First-principles data

With DD-PBE0 on HSE06 geometries, we obtain for the V_{As}–H_{i} pair in zinc-blende gallium(III) arsenide (space group No. 216) (charge -1, spin 1/2, about C1 symmetry, nucleus: Ga with 4 As at 2.45 to 2.46 Å, 4.14 Å from the atom with the most spin) (remark: this charge is never the stable one; the isotropic part lacks core polarization) an isotropic ⁶⁹Ga hyperfine coupling a of 114 MHz and an axial ⁶⁹Ga hyperfine coupling b (A∥ = a + 2b) of 6.73 MHz. With r2SCAN+rVV10, we obtain for an F atom (bonded to 2 Rh of the surface) of reacted NF3 (split into N (on Rh) and 3 × F (on Rh)) on bare (111)-oriented rhodium surface (coverage 1.01 per nm²) (remark: other products may be lower) a shortest bond length F-Rh (to the surface) of 2.12 Å, a longest bond length F-Rh (to the surface) of 2.13 Å and a height above the adsorbate-free surface's top heavy atom of 1.7 Å.